Calculated properties

Compound  Symmetry  Case  Method  Remark  Result
the Σ83 (119)[1-10] symmetric tilt grain boundary in diamond-cubic Si  -  -  r²SCAN  a lower structure may exist; may depend on the cell's size  radius of the largest interstitial hole, to the nearest nucleus 3.01 Å
non-crystalline In–Ga–Zn oxide with [In]:[Ga]:[Zn] = 5:1:6  -  Zn atom (neighbours O at 1.87, 2.01, 2.03 and 2.12 Å; nearest metal Zn at 2.83 Å; 2.14 Å from the defect) at an O vacancy (charge +2; the missing O was bonded to 2 In and 1 Zn; nearest metals Zn at 2.1 Å, In at 2.4 Å, In at 2.4 Å, Zn at 3.0 Å and In at 3.3 Å)  r²SCAN  not checked against measurements; a learned potential made the glass; includes a lasting rearrangement of the glass; without the cell's charged background, about 0.2 eV higher per unit of positive charge; with the core hole its sign may differ  initial-state Zn 1s binding-energy shift (relative to its element's mean in the defect-free film) 0.32 eV; initial-state Zn 1s binding-energy shift (relative to the same atom without the defect) 0.41 eV
wurtzite zinc(II) oxide  P63mc  Ti_Zn, charge +2, no free-carrier scattering, 1e20 defects/cm³, averaged over directions  r²SCAN + T-matrix and Boltzmann transport  this method missed its lab check on dopants that give free carriers; the defect's scattering is probably a little low  lattice thermal conductivity at 200 K 56.7 W/(m K); lattice thermal conductivity at 400 K 27.1 W/(m K); lattice thermal conductivity at 600 K 17.3 W/(m K)
supported Pd_4 cluster on bare θ-TaN(0001), Ta-terminated  -  lowest flat-lying form  GGA-PBEsol  -  shortest Pd-Pd distance within the cluster 2.85 Å; shortest distance to a surface Ta atom 2.57 Å; net Bader charge on the cluster -2.63 e; net Hirshfeld spin moment on the cluster 0.0 μB; adhesion energy against the free cluster frozen in this shape (positive if bound) 18.86 eV
gaseous MoCl5(NH2)⁻  -  doublet, anion of: amidopentachloromolybdenum  ωB97X-D3(BJ)  -  shortest Mo-Cl distance (center to ligand) 2.330 Å; longest Mo-Cl distance (center to ligand) 2.402 Å; Mo-N distance 1.902 Å; smallest Cl-Mo-Cl angle 85 degrees; largest Cl-Mo-Cl angle 172 degrees; smallest Cl-Mo-N angle 86 degrees
SiH2I2/H(1 ML, fcc)/Ru(0001)  -  coverage 0.99 per nm², intact  rev-vdW-DF2  not checked against measurements  adsorption energy (negative if bound) -0.45 eV
a-SiO2 substrate with 4.1 Si-CH3 sites per square nanometre  -  reaction Mo(CO)6 → MoC6O6(CH3)* (in which the surface's Si-C bond parts, with what it took from the surface in brackets), 1.45 nm² cell, gas at 10 Pa  transition-state theory on ωB97M-V//r²SCAN+rVV10  r2SCAN+rVV10 missed its lab check on sticking probabilities; may include the release of crowding strain; one patch of a glass that a learned potential made; the slab may have a lower form; with estimated vibrations  log10 of the rate constant of the reaction from the adsorbed state in s⁻¹ (250 °C) -23.7
fluorite-type cobalt disilicide  Fm-3m  Al_Co  r²SCAN  not checked against measurements  relaxation volume 10.5 Å³; slope of the formation energy with tensile biaxial strain in the (001) plane -103 meV/%; slope of the formation energy with tensile strain under uniaxial stress along [100] -32 meV/%
amorphous In-Ga-Zn oxide (In:Ga:Zn = 3:1:1)  -  Zn atom (bonded to 4 O; 3.29 Å from the defect) at an O vacancy (charge 0; the missing O was bonded to 1 In and 3 Zn; nearest metals In at 1.2 Å, Zn at 2.0 Å, Zn at 2.4 Å, Zn at 2.8 Å and Zn at 3.3 Å)  r²SCAN  such values missed their lab check; a learned potential made the glass  quadrupole coupling C_Q of ⁶⁷Zn -17.8 MHz; field-gradient asymmetry η 0.43
reaction AlH(Cp)* → Al(Cp)* + H* on Al/Ir-terminated IrAl(110)  -  -  rev-vdW-DF2  this method puts whole depositions too far uphill  reaction energy (each species adsorbed separately) -0.38 eV
isolated neutral Se–Ba atom pair  -  lowest electronic state found, the interaction energy over the bare nuclei's repulsion  scalar-relativistic r²SCAN  not checked against measurements  screening function (1.3 Å apart) 0.00346; screening function (1.4 Å apart) 0.00253; screening function (1.5 Å apart) 0.00183; screening function (1.6 Å apart) 0.00129; screening function (1.8 Å apart) 0.000541; screening function (2 Å apart) 7.95e-05
chlorine-passivated silicon (001) surface with 2×1 periodicity  -  reaction H2(g) + Cl* → H* + HCl(g) (exchange with a surface group; the two bonds swap partners) at a surface Ge atom next to Ge, 2.36 nm² cell  transition-state theory on ωB97M-V//r²SCAN+rVV10  not checked against measurements  log10 of the rate of crossing the barrier in s⁻¹ (from the gas at 1 Torr, per free site, 400 °C) -9.6; log10 of the rate of crossing the barrier in s⁻¹ (from the gas at 1 Torr, per free site, 600 °C) -6.4; log10 of the rate of crossing the barrier in s⁻¹ (from the gas at 1 Torr, per free site, 800 °C) -4.4; log10 of the rate of crossing the barrier in s⁻¹ (from the gas at 1 Torr, per free site, 1000 °C) -3.0
β-Si3N4(0001) with 6.0 NH2/nm² and 6.0 NH/nm²  -  band of the antisymmetric N-H stretch of hydrogen-bonded NH2 bonded to Si (one mode per cell) at the reacting site before the step N-MoF5* + N2H4 → N-MoF4(NHNH2)* + HF (earlier: MoF6 binds at N-H and loses F as HF; one surface proton had also moved), 1.5 nm² cell  r²SCAN+rVV10  such values missed their lab check in r2SCAN+rVV10; rough for a hydrogen-bonded group  anharmonic wavenumber (Morse estimate) 3416 cm-1
SiHI2_ads → SiHI_ads + I_ads step on the Ru/Si-terminated surface of CsCl-type RuSi(110)  -  -  rev-vdW-DF2  this method missed its lab check  activation barrier from the adsorbed reactant 0.35 eV
freestanding HfO2 membrane with (-111) faces and 5 cation layers, derived from the monoclinic P21/c polymorph  -  with 4 H2O taken up on each face per 44 Å² cell  r²SCAN+rVV10  not checked against measurements; some molecules are loosely bound and turn easily; sensitive to the arrangement of H  mean bond length of OH bound to 2 cations (at the face with the higher vacuum level) 2.16 Å; mean Bader charge of OH bound to 2 cations (at the face with the higher vacuum level) -0.69 e; mean Bader charge of H2O bound to no cations (at the face with the higher vacuum level) -0.01 e; mean bond length of H2O bound to 1 cation (at the face with the higher vacuum level) 2.31 Å; mean Bader charge of H2O bound to 1 cation (at the face with the higher vacuum level) 0.01 e
titanium adatom on a free-standing trigonal-prismatic (2H) WS2 monolayer  -  -  HSE  the same atoms are lower as another defect; such values missed their lab check  transition level above valence band (+1/0) 1.71 eV; transition level below conduction band (+1/0) 0.66 eV; transition level relative to the vacuum level (+1/0) -4.41 eV; transition level above valence band (0/-1) 2.69 eV; transition level below conduction band (0/-1) -0.33 eV; transition level relative to the vacuum level (0/-1) -3.43 eV